Calculated properties

PdPt5Te12 (C2/m) / r2SCAN+rVV10 / density of states at the Fermi level with spin-orbit coupling: 0.39 per eV per atom
La₃RhPd₂Sn₃ (P6̄2m, no. 189) / r2SCAN / density of states at the Fermi level with spin-orbit coupling: 0.34 per eV per atom
VRu₂Ir (Imm2, no. 44) / r2SCAN / density of states at the Fermi level with spin-orbit coupling: 0.87 per eV per atom / E_coh with spin-orbit coupling: 6.09 eV/atom
HfTiB₃ (Cmcm, no. 63) / r2SCAN / density of states at the Fermi level with spin-orbit coupling: 0.24 per eV per atom / E_coh with spin-orbit coupling: 6.84 eV/atom
CoTe₂I (C2/m, no. 12) / r2SCAN+rVV10 / density of states at the Fermi level with spin-orbit coupling: 0.61 per eV per atom
La₃Pt₈Sn₃ (C2/m, no. 12) / r2SCAN / density of states at the Fermi level with spin-orbit coupling: 0.41 per eV per atom
Y2AuZn5 (Cmcm) / r2SCAN / density of states at the Fermi level with spin-orbit coupling: 0.48 per eV per atom
MgTa₃Ru₄ (Pmmm, no. 47) / r2SCAN / density of states at the Fermi level with spin-orbit coupling: 0.37 per eV per atom / E_coh with spin-orbit coupling: 6.54 eV/atom
YOsPO (P4/nmm, no. 129) / r2SCAN / density of states at the Fermi level with spin-orbit coupling: 0.20 per eV per atom / E_coh with spin-orbit coupling: 6.57 eV/atom
U₂Mn₂C₃ (C2/m, no. 12) / r2SCAN / density of states at the Fermi level with spin-orbit coupling: 0.66 per eV per atom
Ti₂Ir₃Zn (P4/mmm, no. 123) / r2SCAN / density of states at the Fermi level with spin-orbit coupling: 0.62 per eV per atom / E_coh with spin-orbit coupling: 5.76 eV/atom
SrCa₂Pt₂ (P4/mbm, no. 127) / r2SCAN / density of states at the Fermi level with spin-orbit coupling: 0.20 per eV per atom
BaIr₂SnSb (P2₁/m, no. 11) / r2SCAN / density of states at the Fermi level with spin-orbit coupling: 0.67 per eV per atom
Co2HfGe (Fm-3m) / r2SCAN / density of states at the Fermi level with spin-orbit coupling: 0.17 per eV per atom
RuPtCuSi (F-43m) / r2SCAN / density of states at the Fermi level with spin-orbit coupling: 0.33 per eV per atom / E_coh with spin-orbit coupling: 5.31 eV/atom
Ba₂AgAu₇ (P4̄m2, no. 115) / r2SCAN / density of states at the Fermi level with spin-orbit coupling: 0.25 per eV per atom
Ti₂TaB (Cmcm, no. 63) / r2SCAN / density of states at the Fermi level with spin-orbit coupling: 0.85 per eV per atom / E_coh with spin-orbit coupling: 6.12 eV/atom
ordered Ba₀.₇₅Sr₀.₂₅Pt₂ (R3m, no. 160) / r2SCAN / density of states at the Fermi level with spin-orbit coupling: 0.56 per eV per atom
Ni₂TaSn (P6₃/mmc, no. 194) / r2SCAN / density of states at the Fermi level with spin-orbit coupling: 0.61 per eV per atom
Ca₄PtBi (C2/c, no. 15) / r2SCAN / density of states at the Fermi level with spin-orbit coupling: 0.59 per eV per atom
MgTi2Sn (P4/mmm) / r2SCAN / density of states at the Fermi level with spin-orbit coupling: 0.61 per eV per atom
RbRa₄F₁₀ (I4/mmm, no. 139) / r2SCAN / density of states at the Fermi level with spin-orbit coupling: 0.65 per eV per atom
NaPdHg (Imma, no. 74) / r2SCAN / density of states at the Fermi level with spin-orbit coupling: 0.27 per eV per atom
Sr3BiFe2O9 (P-3m1) / r2SCAN+U / density of states at the Fermi level with spin-orbit coupling: 0.07 per eV per atom
CaZrBi (I4/mmm) / r2SCAN+rVV10 / density of states at the Fermi level with spin-orbit coupling: 0.76 per eV per atom
Zr₁₃Bi₃ (Amm2, no. 38) / r2SCAN / density of states at the Fermi level with spin-orbit coupling: 0.99 per eV per atom
Bi₅Sb₂O₁₂ (C2/m, no. 12) / r2SCAN / density of states at the Fermi level with spin-orbit coupling: 0.15 per eV per atom
SrPd₉Pt₃ (C2/m, no. 12) / r2SCAN / density of states at the Fermi level with spin-orbit coupling: 1.08 per eV per atom
ScPd₆Tl (P4/mmm, no. 123) / r2SCAN / density of states at the Fermi level with spin-orbit coupling: 0.55 per eV per atom
HfCuAu (I4mm, no. 107) / r2SCAN / density of states at the Fermi level with spin-orbit coupling: 0.33 per eV per atom
TaAuZn₂ (P4/mmm, no. 123) / r2SCAN / density of states at the Fermi level with spin-orbit coupling: 0.28 per eV per atom
Ta₂NiAl (P4mm, no. 99) / r2SCAN / density of states at the Fermi level with spin-orbit coupling: 0.58 per eV per atom / E_coh with spin-orbit coupling: 6.09 eV/atom